First-principles data

scalar-relativistic ωB97M-V run on Ru–Ir pair (neutral atoms, isolated), lowest electronic state found, relative to the separated-atom limit (remark: not checked against measurements; lacks spin-orbit coupling, which matters here) finished: interaction energy ΔE_int at 1.1 Å = 143.9 eV, interaction energy ΔE_int at 1.2 Å = 85.43 eV, interaction energy ΔE_int at 1.3 Å = 49.73 eV, interaction energy ΔE_int at 1.4 Å = 27.99 eV, interaction energy ΔE_int at 1.5 Å = 14.92 eV, interaction energy ΔE_int at 1.6 Å = 7.210 eV
scalar-relativistic r²SCAN run on Kr–Ba pair (neutral atoms, isolated), unrestricted formalism, lowest electronic state obtained finished: mean-square total spin ⟨S²⟩ at a distance of 2.4 Å = 0.00, mean-square total spin ⟨S²⟩ at a distance of 2.6 Å = 0.00, mean-square total spin ⟨S²⟩ at a distance of 2.8 Å = 0.00, mean-square total spin ⟨S²⟩ at a distance of 3 Å = 0.00, mean-square total spin ⟨S²⟩ at a distance of 3.25 Å = 0.00, mean-square total spin ⟨S²⟩ at a distance of 3.5 Å = 0.00
RPBE//rev-vdW-DF2 run on HCHO_ad → CH₂_ad + O_ad on δ-Ni₂Si (100) (Ni-terminated, axes b < a < c) (remark: not checked against measurements) finished: reaction energy at infinite separation of the adsorbed species = -0.49 eV
GGA-PBEsol run on P at the Rh/β-Si₃N₄ coincidence phase boundary, (111) plane of Rh against (0001) plane of β-Si₃N₄, 1 solute per 1.56 nm², 25:3 surface unit cell match, twist angle 30°, Si₃N₄ strain 2% and 2% (remark: the same calculation in r2SCAN missed its lab check; an idealized interface, with no sites tried inside the Si3N4) finished: ΔW_sep per solute atom (Rice-Wang), solute on the Rh fracture surface, negative for embrittlement = 0.11 eV
HSE06 ΔSCF on r²SCAN geometries run on a-InGaZnO (In:Ga:Zn = 3:1:2), metal atom (of those within 4 Å) whose 1s level changes most at interstitial H (charge +1) (remark: not checked against measurements; a learned potential made the glass; without the cell's charged background, about 0.2 eV higher per unit of positive charge; some sites include a lasting rearrangement of the glass) finished: ΔE_B(Zn 2p) relative to the Zn average in the defect-free film (mean of 6 sites where the atom is Zn) = 0.17 eV, Zn 2p XPS binding-energy shift from the element's average in the defect-free film (lowest of 6 sites occupied by Zn) = -0.52 eV, Zn 2p BE shift vs. the defect-free film's Zn mean (highest of 6 sites occupied by Zn) = 0.49 eV
r²SCAN run on tantalum mononitride [P-6m2], WC-type, (11-22)[11-2-3] shear, other stress components relaxed finished: E_strain at shear strain γ = 1.4% = 2.0 meV per atom, E_strain at shear strain γ = 3.5% = 12.2 meV per atom, E_strain at shear strain γ = 7% = 48.1 meV per atom, E_strain at shear strain γ = 10.5% = 106.6 meV per atom, E_strain at shear strain γ = 14% = 185.4 meV per atom, E_strain at shear strain γ = 17.5% = 282.1 meV per atom
r²SCAN run on InGaZnO₄ in the amorphous phase, Zn atom (bonded to 5 O; to 4 O without the defect; 2.54 Å from the defect) at interstitial H (charge +1; as a hydroxyl; nearest metals Zn at 2.3 Å, Zn at 2.3 Å, Zn at 2.5 Å, In at 2.6 Å and Ga at 2.9 Å) (remark: such values missed their lab check; a learned potential made the glass) finished: ⁶⁷Zn NQCC (C_Q) = 23.5 MHz, electric field gradient asymmetry parameter = 0.35
r²SCAN on r²SCAN+rVV10 geometries run on α-cristobalite SiO2(101) with 4.9 single silanols per nm², Hf atom (in Cl2H3HfN2; bonded to 2 N and 2 Cl, and to 2 O of the surface) of the adsorbed product of the step O-HfCl3* + N2H4 → O-HfCl2(NHNH2)* + HCl (earlier: HfCl4 binds at O-H and loses Cl as HCl), coverage 0.61 per nm² (remark: the product may have lower forms) finished: ground-state Bader charge of Hf = 2.48 e, final-state Bader charge of Hf, including the core-hole charge = 2.55 e, increase in the adsorbate's Bader electron population with the core hole (an overestimate of the charge transfer) = 0.29
optB88-vdW//rev-vdW-DF2 run on CH₂CH(a) → C₂H₂(a) + H(a) on the Al-terminated (001) face of θ-CuAl₂ (remark: the same calculation in rev-vdW-DF2 missed its lab check) finished: activation energy from the adsorbed reactant = 1.17 eV
RPBE ΔSCF on r²SCAN+rVV10 geometries run on gaseous trimethoxy(phenyl)silane (SiPh(OMe)3), C atom (bonded to H and 2 C; C-C 1.39 Å; the higher in binding energy of 2 such), isolated molecule finished: C 1s BE (vs. E_vac, one-point calibration to experiment) = 290.08 eV, XPS chemical shift of C 1s vs. C bonded to 4 H in CH₄(g) = -0.76 eV
RPBE + defect scattering theory run on rhodium aluminide [Pm-3m], F substituting for Rh in an off-center position (remark: not checked against measurements; may not be converged with the cell's size) finished: dρ_0/dc (c → 0) = 21.3 μΩ cm per at.%
optB86b-vdW run on bilayer of WSSe (S-W-Se from the bottom) in AbA BaB stacking, atomic planes listed from the bottom, A/B/C for anions and a/b/c for cations (remark: not checked against measurements) finished: electrostatic potential offset between vacuum plateaus (top minus bottom) = 1375.8 mV, ω_shear (rigid layers) = 16.3 cm-1, interlayer breathing mode of rigid layers = 28.1 cm-1
GGA-PBEsol run on metallic rhodium [Fm-3m], under (111)[1-10] shear, all other stress components relaxed (remark: the same calculation in r2SCAN missed its lab check) finished: theoretical shear strength at the first true-stress peak = 15.6 GPa
transition-state theory on ωB97M(2)//PBE0-D3(BJ) run on gas-phase reaction Zn(iPr)2 + HF → Zn(iPr)F + C3H8 (remark: not checked against measurements; the barrier from the reactants' complex may be much higher) finished: log10 of the pseudo-first-order rate constant in s⁻¹ at 100 Pa of co-reactant and 200 °C = -1.2, log10 of the pseudo-first-order rate constant in s⁻¹ at 100 Pa of co-reactant and 300 °C = -0.5, log10 of the pseudo-first-order rate constant in s⁻¹ at 100 Pa of co-reactant and 400 °C = 0.0
RPBE//r²SCAN+rVV10 run on glassy AlOF, reaction Al* + F* + SiH4(g) → AlH* + SiH3F(g) at a top Al atom (originally bonded to 4 F and 2 O), for a reconstructed variant of the surface, lateral cell area 1.39 nm² (remark: not checked against measurements; one site of one small amorphous model) finished: reaction energy of the ligand's uptake = 0.74 eV
r²SCAN+rVV10//rev-vdW-DF2 run on CCHCHC* on N/Ti-terminated TiN(100) (remark: the same calculation in rev-vdW-DF2 missed its lab check) finished: formation energy relative to CH₄(g) and H₂(g) = 7.56 eV
DD-PBE0 on HSE06 geometries run on elemental silicon-I, Ag at a substitutional site, charge -2, spin 1/2, about C1 symmetry, nucleus: Si with 4 Si at 2.36 to 2.37 Å, 3.85 Å from the atom with the most spin (remark: the isotropic part lacks core polarization) finished: ²⁹Si a_iso = -31.2 MHz, axial spin-dipolar term b of the ²⁹Si A-tensor (A∥ = a_iso + 2b) = -3.93 MHz
rev-vdW-DF2 run on nickel (111) surface with adsorbed SiH₃, 0.85 nm² surface supercell finished: work function at a coverage of 4.7 per nm² = 4.31 eV, mean net charge per adsorbate from Bader analysis, coverage 4.7 per nm² = 0.17 e
r²SCAN run on H at the Σ5 (001) twist grain boundary in fcc Ir, one solute atom per 0.74 nm² (remark: not checked against measurements) finished: E_seg^FS (interstitial site in bulk Ir → most stable site on either fracture surface, negative = bound) = -1.82 eV
RPBE ΔSCF on r²SCAN+rVV10 geometries run on clean (110) surface of tantalum, Cl atom (bonded to 3 Ta of the surface; Cl-surface Ta 2.52 to 2.63 Å; one of 2 alike) of reacted AlCl3 (split into Al (on Ta) and 3 × Cl (on Ta)), adsorbate coverage of 0.81 per nm² (remark: not checked against measurements; other products may be lower) finished: Cl 2p3/2 core-level shift (CLS) from Cl bound to Al in gas-phase AlCl₃ after conversion to the vacuum scale by adding the adsorbate-free surface's work function = -2.14 eV
r²SCAN+rVV10 run on Mo(110) with its terrace covered by 0.9 Cl per nm², etch step *MoCl3 + *Cl → MoCl4(g) (the Mo is an adatom, and takes Cl from the terrace), surface unit cell of 1.12 nm² (remark: the initial surface has a lower form; the open-shell product is less sure) finished: ZPE correction to the reaction energy with products fully separated = -0.02 eV
r²SCAN run on L21 AlCu₂Hf (remark: not checked against measurements) finished: PDOS_Hf-s(E_F)/ΣPDOS(E_F) = 6 %, Hf p-orbital share of the PDOS at E_F = 1 %, Hf d-state weight in the summed PDOS at E_F = 51 %, PDOS_Al-s(E_F)/ΣPDOS(E_F) = 1 %, Al p-orbital share of the PDOS at E_F = 16 %, PDOS_Cu-s(E_F)/ΣPDOS(E_F) = 5 %
r²SCAN run on cobalt disilicide [Fm-3m], cubic fluorite phase, isotropic in-plane tensile strain in (100), stress-free along the normal finished: out-of-plane strain at 0.8% biaxial strain = -0.9 %, out-of-plane strain at 2% biaxial strain = -2.2 %, out-of-plane strain at 4% biaxial strain = -4.0 %, out-of-plane strain at 6% biaxial strain = -5.5 %, out-of-plane strain at 8% biaxial strain = -6.7 %, out-of-plane strain at 10% biaxial strain = -7.7 %
r²SCAN run on a-InGaZnO (In:Ga:Zn = 2:1:1), In atom (with a share of the trapped electrons; neighbours O at 2.14, 2.19, 2.22, 2.29 and 2.53 Å; nearest metal Zn at 2.85 Å; 1.84 Å from the defect) at an O vacancy (charge 0; the missing O was bonded to 3 In and 1 Zn; nearest metals In at 1.8 Å, In at 2.0 Å, Zn at 2.1 Å, In at 2.6 Å and Ga at 3.3 Å) (remark: such values missed their lab check, which had only other elements; a learned potential made the glass) finished: quadrupole coupling constant C_Q of ¹¹⁵In = -154 MHz, electric field gradient asymmetry parameter = 0.47